With DFT-r2SCAN, we obtain for the 96 O atoms in amorphous InGaZnO4 (a-InGaZnO4) (quenched, defect-free, sample ID 7) (remark: not checked against measurements; a learned potential made the glass) a mean initial-state O 1s binding-energy shift (of the 5 bonded to 2 Ga and 1 Zn, relative to the mean of all) of 0.09 eV, a mean initial-state O 1s binding-energy shift (of the 7 bonded to 2 In and 1 Ga, relative to the mean of all) of -0.07 eV, a mean initial-state O 1s binding-energy shift (of the 3 bonded to 2 In and 2 Ga, relative to the mean of all) of 0.05 eV, a mean initial-state O 1s binding-energy shift (of the 17 bonded to 2 In, 1 Ga and 1 Zn, relative to the mean of all) of 0.24 eV, a mean initial-state O 1s binding-energy shift (of the 3 bonded to 2 In and 1 Zn, relative to the mean of all) of -0.49 eV and a mean initial-state O 1s binding-energy shift (of the 3 bonded to 2 In and 2 Zn, relative to the mean of all) of 0.02 eV.